| formula | theory | remark | Cahill-Pohl minimum thermal conductivity at room temperature [W/m·K] | high-temperature limit of the Cahill-Pohl minimum thermal conductivity [W/m·K] | longitudinal acoustic (LA) sound velocity v_LA [km s⁻¹] | transverse sound velocity [km s⁻¹] |
|---|---|---|---|---|---|---|
| non-crystalline Si–Al–Zr–O–N (20.3 at.% Si, 15.5 at.% Al, 4 at.% Zr, 36.7 at.% O and 23.5 at.% N) | r2SCAN+rVV10 | a learned potential made the glass | 1.4 | 1.8 | 7.65 | 4.31 |
| non-crystalline Hf–La–Sr–Al–O (12.2 at.% Hf, 9.5 at.% La, 9.5 at.% Sr, 8.3 at.% Al and 60.6 at.% O) | r2SCAN+rVV10 | a learned potential made the glass | 0.76 | 0.82 | 4.41 | 2.25 |
| non-crystalline GeTe (atomic ratio Ge:Te = 34:66) | r2SCAN+rVV10 | a learned potential made the glass; its conductivities tend to be high | 0.26 | 0.26 | 2.35 | 1.27 |
| non-crystalline Si–Mg–O (25.7 at.% Si, 11.5 at.% Mg and 62.8 at.% O) | r2SCAN+rVV10 | a learned potential made the glass | 1.1 | 1.3 | 6.21 | 3.51 |